Simulation summary

Calculations on the B-O bond-breaking reaction of water with the borosilicate glass model BF$_{2}$-OSi(OH)$_{3}$ in aqueous solution (associative reaction in pure water with 3 more waters included explicitly) with ωB97M-V/SMD//B3LYP-D4 (remark: this method missed its lab check; no saddle was found, so a constrained structure stands in for it; in ωB97M-V/SMD it lies below a neighboring minimum, so is no barrier from that side) yield a ΔG$_{TS1}$ relative to the sum of the isolated reactants (B–O bond making, T = 25 °C) of 7.1 kJ mol⁻¹.
Calculations on the aqueous cleavage of the Si-O bond of Si(OH)3-OB(OH)3⁻ (a cluster model of borosilicate glass) by water (associative reaction in pure water with 3 more waters included explicitly) with LC-ωPBE-D3(BJ)/SMD//B3LYP-D4 (remark: this method missed its lab check; in ωB97M-V/SMD it lies below a neighboring minimum, so is no barrier from that side) yield a ΔG‡(TS1) vs. separated reactants (Si–O formation + H transfer, 25 °C) of 67.7 kJ mol⁻¹.
Calculations on H$_{3}$PO$_{4}$-assisted hydrolysis of the Si–N bond in the silicon nitride cluster model Si(NH$_{2}$)$_{2}$(OH)-NHSiH$_{3}$ in aqueous solution (3 extra explicit H2O, [etchant] = 1 M, associative pathway) with PBE0-D3(BJ)/SMD//B3LYP-D4 (remark: this method missed its lab check; the vibrations don't confirm a saddle) yield a ΔG$_{TS1}$ relative to the sum of the isolated reactants (Si–O bond making, T = 25 °C) of 9.5 kJ mol⁻¹.
Calculations on Ge-Si bond breaking by OH⁻(aq) in SiGe modeled as a GeH(GeH$_{3}$)(SiH$_{3}$)-SiH$_{3}$ cluster (direct mechanism with no adduct intermediate, 3 additional explicit waters, etchant concentration 1 mol/L) with PBE0-D3(BJ)/SMD//B3LYP-D4 (remark: this method missed its lab check; no saddle was found, so a constrained structure stands in for it) yield a G(TS1) − G(separated reactants) at 25 °C (forming Ge–O and breaking Ge–Si with H transfer) of 132.1 kJ mol⁻¹.